First-principles data

Within vdW-DF-C09, a neutral In-on-Au antisite (11-fold site) in CoPdAu2In (P3m1) (30-atom cell) is found to have an electronic DOS in a window of about ±0.4 eV centered on the Fermi energy of 1.029 states/eV per atom, a degree of spin polarisation around E_F of -1.05 %, a total spin moment m_s of the cell of 0.353 μB and a largest local magnetic moment (spin contribution) of 1.858 μB.
Within DFT-PBEsol, the (100) face of D022 VAl₃ (I4/mmm) (film thickness 5.6 Å) is found to have a surface energy of 2.09 J/m^2.